We ran r2SCAN on vanadium molybdenum aluminum silicide (VMoAl<sub>3</sub>Si) (Pc, #7) and found that its V/N is 15 A^3/atom.